DFT results

1. WSiC₂ (112̄0) in P6₃mc, no. 186, thickness t = 4.7 Å: r²SCAN (remark: doubtful: it includes the strain energy of another functional's geometry) surface energy 2.11 J/m²
2. TiO2-II in Pbcn, (010) surface, 5.5 Å film: GGA-PBE (remark: doubtful: it includes the strain energy of another functional's geometry) surface energy 0.76 J/m² [expt.: TiO2 (rutile, P42/mnm): mean surface energy = 2.2 J/m² (surface enthalpy)]
3. tetra-auricupride (AuCu), (110) surface plane, thickness t = 8.2 Å: GGA-PBE surface energy 1.10 J/m²
4. titanium monosilicide (TiSi) in Cmmm, no. 65, (010) surface plane, thickness t = 8.3 Å: LDA (remark: doubtful: it includes the strain energy of another functional's geometry) surface energy 1.50 J/m²